First-principles data

The Bi_Sb defect in InMg2N4Sb (space group Pmn21) (1 in every 4 substituted) was studied in LDA (remark: doubtful: it includes the strain energy of another functional's geometry), where its substitution energy equals 1.87 eV. The In_Mo defect in majindeite (Mg2Mo3O8) (1 in every 6 substituted) was studied in HSE06 (remark: doubtful: it includes the strain energy of another functional's geometry), where its substitution energy equals 3.05 eV. The Al_C defect in CN2O2Y2 (space group P63/mmc) (1 in every 6 substituted) was studied in r2SCAN+rVV10, where its substitution energy equals 3.76 eV. Within HSE06, the Sn_Bi defect in Al2BiLaO6 (space group R3) (1 in every 4 substituted) (remark: doubtful: it includes the strain energy of another functional's geometry) is found to have a substitution energy of 0.70 eV. Within MACE-MPA-0 (machine-learned potential), Ni substituting for Pt (site 5 of 6) in Pt6Pd4Si5 (space group C2) (1 in 12) is found to have a substitution energy of 0.58 eV. The Ag_Rh defect in In3Mg3PdRh2 (space group P-62m) (1 in every 6 substituted) was studied in PBEsol, where its substitution energy equals 0.69 eV. Within TM, the Br_O defect (site 3 of 4) in O8Ta2Zn3 (space group C2/c) (1 in every 16 substituted) (remark: doubtful: it includes the strain energy of another functional's geometry) is found to have a substitution energy of 4.62 eV. Within SCAN+rVV10, the P_Se defect (site 2 of 2) in ordered ZnSe0.5Te0.5 (space group Pmm2) (1 in every 6 substituted) (remark: doubtful: it includes the strain energy of another functional's geometry) is found to have a substitution energy of 1.71 eV. The La_Ba defect in BaSi2 (space group P4332) (1 in every 8 substituted) was studied in SCAN (remark: doubtful: it includes the strain energy of another functional's geometry), where its substitution energy equals 0.04 eV. Within HSE06, the P_Se defect (site 1 of 2) in Hg3Se4Tl2 (space group C2/c) (1 in every 16 substituted) (remark: doubtful: it includes the strain energy of another functional's geometry) is found to have a substitution energy of 2.15 eV. Within MACE-MPA-0+D3(BJ) (machine-learned potential), the Bi_Y defect in CsTe3YZn (space group Cmcm) (1 in every 6 substituted) is found to have a substitution energy of 3.33 eV. The C_Si defect in Ge5Si (space group P31m) (1 in every 6 substituted) was studied in HSE06, where its substitution energy equals 2.08 eV.